Simulation summary

Q: What does r²SCAN give for a (101) slab of Co₂Fe₆N in I4/mmm (film 8.2 angstroms in thickness)?
A: The D(E) averaged from about 0.2 eV below to about 0.2 eV above E_F is 0.482 states/eV per atom, the near-E_F spin polarization is -43.10 % and the maximum spin magnetic moment on a single atom is 2.939 Bohr magnetons.

Task: estimate the r²SCAN+rVV10 result for a (100) slab of FeSi₂Ti₂ in P4/mbm (film 12.0 angstroms in thickness) (remark: doubtful).
Answer: D(E) averaged from about 0.2 eV below to about 0.2 eV above E_F 0.583 states/eV per atom, near-E_F spin polarization -11.43 % and maximum spin magnetic moment on a single atom 2.629 Bohr magnetons

Q: What does WC give for a (001) slab of AuBaGa₂ in Cmcm (film 14.4 angstroms in thickness)?
A: The D(E) averaged from about 0.2 eV below to about 0.2 eV above E_F is 0.526 states/eV per atom.

Task: estimate the HSE12s result for a (101̄0) slab of AlTi₂ in P6₃/mmc (film 11.7 angstroms in thickness).
Answer: D(E) averaged from about 0.2 eV below to about 0.2 eV above E_F 0.712 states/eV per atom

Task: estimate the r²SCAN result for AuBiSn in F4̄3m (remark: doubtful).
Answer: D(E) averaged from about 0.2 eV below to about 0.2 eV above E_F 0.371 states/eV per atom

Task: estimate the PBEsol result for a (111) slab of Ra₂Si in Fm3̄m (film 9.3 angstroms in thickness).
Answer: D(E) averaged from about 0.2 eV below to about 0.2 eV above E_F 0.699 states/eV per atom

Q: What does r²SCAN give for the (100) surface of YFe2BSi in I4mm (7.4 Å film)?
A: The D(E) averaged from about 0.2 eV below to about 0.2 eV above E_F is 0.376 states/eV per atom, the near-E_F spin polarization is 43.94 % and the maximum spin magnetic moment on a single atom is 2.605 Bohr magnetons.

Q: What does HSE06 give for a (110) slab of AuHfPd₂ in P4/mmm (film 4.8 angstroms in thickness) (remark: doubtful)?
A: The D(E) averaged from about 0.2 eV below to about 0.2 eV above E_F is 0.392 states/eV per atom.